interstitial O in a TiN(001)/m-ZrO2(010)/TiN(001) stack with an excess of 5.5 O per nm², interface 1, 2.4 Å on the electrode side, density per area 9.2×10¹³ cm⁻²
functional: DFT-PBEsol
remark: one site in one model; the defect moves or rebonds away from this site; not checked against measurements
E_f at the electrode's EF (O2 molecule reference): -1.00 eV

oxygen on nitrogen's site in a stack of monoclinic HfO2(010) sandwiched between TiN(001) electrodes, interface 1, electrode-side interfacial plane, coordination 5 Ti, 9.4×10^13 cm^-2
functional: LAK
remark: one site in one model; not checked against measurements
formation energy with the electron reservoir at the electrode Fermi level and O2 and N2 molecules as the atomic reservoirs: -2.14 eV

N substituting for O in a stack of amorphous HfO2 sandwiched between TaN(001) electrodes, in amorphous HfO2, 8.2 Å from the outermost electrode layer at interface 1, site with 3 Hf nearest neighbours, areal density 8.0×10¹³ cm⁻²
functional: LAK
remark: one site in one model; not checked against measurements
formation energy with the electron reservoir at the electrode Fermi level and N2 and O2 molecules as the atomic reservoirs: 3.09 eV

oxygen vacancy in an orthorhombic Hf0.5Zr0.5O2 capacitor with TiN(111) electrodes and 5.6 additional oxygen atoms per nm², site bound to 1 Hf and 2 Zr in the o-Hf0.5Zr0.5O2 layer, 8.8 Å away from the electrode's terminating plane at interface 2, defect density 6.3 × 10¹³ cm⁻²
functional: DFT-r2SCAN
remark: one site in one model; not checked against measurements
E_f at the electrode's EF (O2 molecule reference): 6.62 eV
O scavenging energy, site to electrode interstitial (negative if favorable): 7.75 eV
O scavenging energy with this site's O substituting at an already empty N site in the electrode (negative = energy gain): 1.69 eV
E(O moved to nearer interface) − E(O at this site): 2.79 eV

H interstitial in a stack of monoclinic HfO2(001) between two Ti3AlC(001) electrodes, interface #1, 1.8 Å from the electrode's outermost atomic layer, 7.5×10¹³/cm²
functional: LAK
remark: one site in one model; not checked against measurements
E_f at the electrode's EF (H2 molecule reference): -0.57 eV

La on Hf's site in a stack of amorphous HfO2 between W(110) electrodes with 6.2 more O per nm², 9.1 Å from the electrode's outer plane at interface 2, in the amorphous HfO2, at a site bonded to 7 O, 8.8×10¹³ per cm²
functional: DFT-HSE06
remark: one site in one model; includes a wider rearrangement of the stack; a hybrid's energy for a metal is a doubtful reference; not checked against measurements
E_form at the electrode EF vs. dhcp La and hcp Hf: -1.12 eV

Al substituting for Ta in a TaC(001)/monoclinic HfO2(001)/TaC(001) stack, electrode termination layer at interface 1, bonded to 5 C and 1 O atoms, sheet density 7.5×10¹³/cm²
functional: LAK
remark: one site in one model; includes another atom's leaving its site; not checked against measurements
formation energy at the electrode's Fermi level (against fcc Al and bcc Ta): 1.74 eV

O vacancy in a stack of monoclinic HfO2(010) sandwiched between Mo(110) electrodes, 8.7 angstrom from the electrode's outer atomic plane at interface no. 1, inside monoclinic HfO2, bonding partners 3 Hf, 9.4×10¹³ per square centimetre
functional: DFT-r2SCAN
remark: one site in one model; not checked against measurements
E_f at the electrode's EF (O2 molecule reference): 6.87 eV
O scavenging energy, site to electrode interstitial (negative if favorable): 6.10 eV
E(O moved to nearer interface) − E(O at this site): 2.18 eV

vacancy on an O site in a stack of amorphous Al2O3 with TiN(001) electrodes on both sides, d = 2.2 Å from the electrode's outermost plane, interface 1, 3 Al + 1 Ti coordination, 8.6×10¹³ cm^-2
functional: LAK
remark: one site in one model; includes a wider rearrangement of the stack; not checked against measurements
E_f at the electrode's EF (O2 molecule reference): 6.69 eV
gettering energy of this site's O into the electrode on an inner N site, the N moving towards the interface or into it (negative if exothermic): 7.27 eV
O scavenging energy with this site's O substituting at an already empty N site in the electrode (negative = energy gain): 2.20 eV
E(O moved to nearer interface) − E(O at this site): 1.53 eV

oxygen vacancy in an O-rich Mo(110)/a-Al2O3/Mo(110) stack (6.2 additional O per nm²), in amorphous Al2O3, 9.6 Å from the outermost electrode layer at interface 2, site with 3 Al nearest neighbours, areal density 8.9×10¹³ cm⁻²
functional: DFT-HSE06
remark: one site in one model; includes a wider rearrangement of the stack; not checked against measurements
E_f at the electrode's EF (O2 molecule reference): 5.89 eV
O scavenging energy, site to electrode interstitial (negative if favorable): 5.20 eV
E(O moved to nearer interface) − E(O at this site): 1.99 eV